DFT results

Compound; System; Functional; Remark; Charge state stable throughout the bandgap of 4H-SiC [e]
interstitial O near the interface of Al2O3 on 4H-SiC(0001); 4.6 Å into the amorphous Al2O3 from interface 2, the C face, (000-1), of 4H-SiC against Al2O3, bonded to 3 Al at charge -2; TASK; "one site in one model; shallow levels aren't counted"; -2